Ir3 P1 Sm1 [I4mm], (110) facet
functional: DFT (r2SCAN)
workfunction: 4.20 eV

Al$_4$W$_{11}$ (-113) [P-1, No. 2]
functional: DFT (r2SCAN)
workfunction: 4.86 eV

europium(II) molybdate (EuMoO$_4$) [I4$_1$/a, No. 88], (001) face
functional: r2SCAN+U+rVV10
workfunction: 4.12 eV

Sc2GeO2 [I4/mmm], (101) surface
functional: DFT (r2SCAN)
workfunction: 3.51 eV

CeZn2Al2 [I4/mmm], (110) surface
functional: DFT (r2SCAN)
workfunction: 3.64 eV

CoB [Cmcm], (010) surface, no spin
functional: DFT (r2SCAN)
workfunction: 5.12 eV

Rh$_4$Sc$_2$CaGe$_3$ (112) [P-4m2, No. 115]
functional: DFT (r2SCAN)
workfunction: 4.06 eV

Sn$_2$Rh$_2$Sc (113) [Pmmn, No. 59]
functional: DFT (r2SCAN)
workfunction: 4.20 eV

Al2 Ce1 Ge2 [P3̄m1], (101̄1) facet
functional: r2SCAN+rVV10
workfunction: 3.40 eV

Os$_3$Ta (211) [Pm-3m, No. 221]
functional: DFT (r2SCAN)
workfunction: 4.67 eV

PdMgSr (210) [Pnma, No. 62]
functional: DFT (r2SCAN)
workfunction: 2.97 eV

Zr$_3$Hf$_2$N$_4$ (010) [C2/m, No. 12]
functional: DFT (r2SCAN)
workfunction: 2.62 eV

Bi$_3$CaBa (301) [Pnna, No. 52]
functional: r2SCAN+rVV10
workfunction: 3.45 eV

GaPtZr$_4$ (102) [P4/mcc, No. 124]
functional: DFT (r2SCAN)
workfunction: 3.57 eV

Y$_2$Se (130) [Cmcm, No. 63]
functional: r2SCAN+rVV10
workfunction: 3.22 eV

Tl$_3$Sr$_5$ (001) [I4/mcm, No. 140]
functional: r2SCAN+rVV10
workfunction: 2.99 eV

Zr$_2$Y$_2$N$_3$ (31-1) [C2/m, No. 12]
functional: DFT-PBEsol
workfunction: 2.99 eV

AlZn$_2$Ti$_2$ (130) [P4/m, No. 83]
functional: DFT (r2SCAN)
workfunction: 3.88 eV

La4Ir [Pbcm], (102) surface
functional: DFT-PBEsol
workfunction: 2.69 eV

B2 PtSc (110)
functional: DFT (r2SCAN)
workfunction: 3.65 eV

Zr$_3$Sc$_2$Ge$_4$ (001) [P2$_1$/c, No. 14]
functional: DFT-PBEsol
workfunction: 3.67 eV

fluorite-type cobalt disilicide (331), treated as non-magnetic
functional: DFT (r2SCAN)
workfunction: 4.97 eV
lab value: CoSi2 (Fm-3m): work function = 4.62 eV (polycrystal)

BaCuSn2 [Cmcm], (100) surface
functional: DFT (r2SCAN)
workfunction: 3.25 eV

NaBC (0001) [P6$_3$/mmc, No. 194]
functional: DFT (r2SCAN)
workfunction: 2.98 eV